First-principles data

SiO₂/relaxed Si₀.₅Ge₀.₅(001), mean line of the regular Si atoms inside the Si0.5Ge0.5 in a stack
functional: PBEsol ΔSCF on HSE06 geometries
remark: one small model of the interface; the alloy is an ordered stand-in
E_VBM(Si₀.₅Ge₀.₅) − E_CL(Si 2p), calibrated to one measured line: 100.01 eV

amorphous SiO₂ sandwiched between Mo(110) electrodes with 1.8 additional O atoms/nm², Si atom (bonded to 4 O at 1.60 to 1.62 Å; 5.2 Å into the amorphous SiO2 from the electrode's outer plane) in a stack
functional: r2SCAN ΔSCF
remark: atoms' shifts narrowly missed their lab check; one small model of the interface; the stack has a lower, rebuilt form; the oxide's binding energies are probably too high
Si 2p binding energy relative to the Fermi level, calibrated to one measured line: 103.68 eV

SiO₂/4H-SiC structure (polar faces) after nitridation, mean line of the regular Si atoms inside the 4H-SiC in a stack
functional: r2SCAN ΔSCF on HSE06 geometries
remark: one small model of the interface
E_B(Si 2p) relative to E_VBM(4H-SiC), calibrated to one measured peak: 99.57 eV

amorphous SiO₂ capped with amorphous La₂O₃, mean line of the regular Si atoms inside the amorphous SiO2 in a stack
functional: r2SCAN ΔSCF on HSE06 geometries
remark: one small model of the interface
binding energy (BE) of silicon 2p electrons referred to the top of the valence band of amorphous La₂O₃, calibrated using one measured line: 102.28 eV